At the r2SCAN level, monoclinic AuGaSn₃ in C2/c shows a plasma frequency ωp of 4.39 eV, a r.m.s. Fermi speed of 6.43 ×10⁵ m/s, a ρλ of 17.8 ×10⁻¹⁶ Ω m², a smallest principal plasma frequency of 3.86 eV, a maximum plasma frequency of 4.72 eV and a ρ × λ (best axis) of 15.5 ×10⁻¹⁶ Ω m².
According to r2SCAN, hexagonal GaNi₂ in P6₃/mmc has a plasma frequency ωp of 4.56 eV, a r.m.s. Fermi speed of 4.90 ×10⁵ m/s, a ρλ of 11.8 ×10⁻¹⁶ Ω m², a smallest principal plasma frequency of 3.02 eV, a maximum plasma frequency of 5.16 eV and a ρ × λ (best axis) of 9.35 ×10⁻¹⁶ Ω m².